Computed values

We ran r2SCAN molecular dynamics on the recoil ejection of HfCl2 from the surface of (001) face of monoclinic HfO$_{2}$, reconstructed while bare and then modified by replacing O with 2 Cl at 5.7 per nm² (kick along the outward normal to the group HfCl2 as a whole, which has 1 Hf-O and 2 Hf-Cl bonds to the surface and whose Hf lies 1.98 Å below the highest atom, 1.06 nm² cell at 0 K, one trajectory after a recoil of 3.963 eV, the departing fragment being the kicked atoms with any ligands that hung on them, less any that have broken away) (remark: may be off, as the trajectory didn't conserve energy well) and found that its retarding force on the leaving fragment at 32.04 fs is 3.93 eV/Å, its retarding force on the leaving fragment at 77.04 fs is 2.37 eV/Å, its retarding force on the leaving fragment at 155.04 fs is 0.77 eV/Å, its retarding force on the leaving fragment at 248.04 fs is 0.79 eV/Å, its retarding force on the leaving fragment at 353.03 fs is 0.93 eV/Å and its retarding force on the leaving fragment at 485.03 fs is -1.10 eV/Å.